[HSE] Rh5Zn, (101)-cut slab, about 10 Å thick ({331} on the underlying cubic axes), with Ir for the outermost Rh: work function = 4.97 eV